DFT results

crystal & symmetry & case & method & remark & result \\
\hline
indium gallium zinc oxide & R3m & point defect Mg_{Zn}, ordered model, neutral, 1e20 defects/cm³ & HSE06 (partly with r2SCAN force constants) + T-matrix and Boltzmann transport & the same calculation in r2SCAN missed its lab check; the real, disordered material conducts heat much less well & lattice thermal conductivity at 300 K (along c) 17.3 W/(m K) \\
alpha-gallium oxide & R3̄c & point defect Cl_{O}, charge +1, no free-carrier scattering, 1e20 defects/cm³ & HSE06 (partly with r2SCAN force constants) + T-matrix and Boltzmann transport & the same calculation in r2SCAN missed its lab check on dopants that give free carriers; the defect's scattering is probably a little low & lattice thermal conductivity at 300 K (perpendicular to c) 12.9 W/(m K); lattice thermal conductivity at 300 K (along c) 14.2 W/(m K) \\
wurtzite aluminum nitride & - & point defect As_{Al}, charge -1, 1 unpaired electron, no free-carrier scattering, averaged over directions & PBEsol (partly with r2SCAN force constants) + T-matrix and Boltzmann transport & the same calculation in r2SCAN missed its lab check on dopants that give free carriers; the defect's scattering is probably a little low; leaves out scattering by the defect's spin or reorientation; rough, as it's largely extrapolated to long waves; from a small supercell, whose images affect the defect strongly & lattice thermal conductivity at 300 K (1e21 defects/cm³) 28.5 W/(m K) \\
cubic indium oxide & - & point defect Au_{In}, S6-symmetric In site, neutral, 1e20 defects/cm³ & HSE06 (partly with r2SCAN force constants) + T-matrix and Boltzmann transport & the same calculation in r2SCAN missed its lab check & lattice thermal conductivity at 300 K (free paths limited by boundaries to 20 nm) 3.51 W/(m K); lattice thermal conductivity at 300 K (free paths limited by boundaries to 100 nm) 5.62 W/(m K); lattice thermal conductivity at 300 K (free paths limited by boundaries to 1000 nm) 9.17 W/(m K) \\
C & Fd-3m & Ni on C's site, charge +2, no free-carrier scattering, 1e20 defects/cm³ & PBEsol (partly with r2SCAN force constants) + T-matrix and Boltzmann transport & the same calculation in r2SCAN missed its lab check on dopants that give free carriers; from a small supercell, whose images affect the defect strongly & lattice thermal conductivity at 300 K (free paths limited by boundaries to 20 nm) 64.3 W/(m K); lattice thermal conductivity at 300 K (free paths limited by boundaries to 100 nm) 175 W/(m K); lattice thermal conductivity at 300 K (free paths limited by boundaries to 1000 nm) 341 W/(m K) \\
zincblende gallium phosphide & F4̄3m & point defect Cᵢ, charge +1, 1 unpaired electron, no free-carrier scattering & HSE06 (partly with r2SCAN force constants) + T-matrix and Boltzmann transport & the same calculation in r2SCAN missed its lab check on dopants that give free carriers; the defect's scattering is probably a little low; leaves out scattering by the defect's spin or reorientation; from a small supercell, whose images affect the defect strongly & lattice thermal conductivity at 300 K (1e17 defects/cm³) 113 W/(m K); lattice thermal conductivity at 300 K (1e18 defects/cm³) 106 W/(m K); lattice thermal conductivity at 300 K (1e19 defects/cm³) 77.3 W/(m K); lattice thermal conductivity at 300 K (1e20 defects/cm³) 38.3 W/(m K); lattice thermal conductivity at 300 K (1e21 defects/cm³) 16.2 W/(m K) \\
zincblende aluminum antimonide & - & point defect Siᵢ, charge +2, no free-carrier scattering, 1e20 defects/cm³ & r2SCAN + T-matrix and Boltzmann transport & this method missed its lab check on dopants that give free carriers; the defect's scattering is probably a little low & lattice thermal conductivity at 300 K (with only the defect's force-constant change, as if it had no mass) 28.2 W/(m K) \\
monoclinic hafnium oxide & P2₁/c & point defect Pᵢ, charge +3, no free-carrier scattering, 1e20 defects/cm³, averaged over directions & HSE06 (partly with r2SCAN force constants) + T-matrix and Boltzmann transport & the same calculation in r2SCAN missed its lab check on dopants that give free carriers; the defect's scattering is probably a little low; the host's anharmonic force constants fit less well than usual & lattice thermal conductivity at 300 K (with only the defect's force-constant change, as if it had no mass) 9.66 W/(m K) \\
zincblende gallium arsenide & - & point defect Mnᵢ, charge +2, 5 unpaired electrons, no free-carrier scattering, 1e20 defects/cm³ & r2SCAN + T-matrix and Boltzmann transport & this method missed its lab check on dopants that give free carriers; the defect's scattering is probably a little low; leaves out scattering by the defect's spin or reorientation & lattice thermal conductivity at 300 K (with only the defect's force-constant change, as if it had no mass) 32.5 W/(m K) \\
zincblende aluminum phosphide & - & point defect Mgᵢ, charge +2, no free-carrier scattering, 1e20 defects/cm³ & r2SCAN + T-matrix and Boltzmann transport & this method missed its lab check on dopants that give free carriers; the defect's scattering is probably a little low & lattice thermal conductivity at 300 K (with only the defect's force-constant change, as if it had no mass) 67.0 W/(m K) \\
rutile GeO2 & P42/mnm & C on O's site, charge -1, 1 unpaired electron, no free-carrier scattering, 1e20 defects/cm³, averaged over directions & PBEsol (partly with r2SCAN force constants) + T-matrix and Boltzmann transport & the same calculation in r2SCAN missed its lab check on dopants that give free carriers; the defect's scattering is probably a little low; leaves out scattering by the defect's spin or reorientation & lattice thermal conductivity at 300 K (free paths limited by boundaries to 20 nm) 12.9 W/(m K); lattice thermal conductivity at 300 K (free paths limited by boundaries to 100 nm) 22.8 W/(m K); lattice thermal conductivity at 300 K (free paths limited by boundaries to 1000 nm) 34.0 W/(m K) \\
4H-silicon carbide & P6₃mc & point defect Zn_{Si}, 4H polytype, hexagonal (h) Si site, charge -1, 1 unpaired electron, no free-carrier scattering, averaged over directions & r2SCAN + T-matrix and Boltzmann transport & this method missed its lab check on dopants that give free carriers; the defect's scattering is probably a little low; leaves out scattering by the defect's spin or reorientation; rough, as it's largely extrapolated to long waves; rough, as its electronic state depends on the k-points & lattice thermal conductivity at 300 K (1e21 defects/cm³) 73.4 W/(m K) \\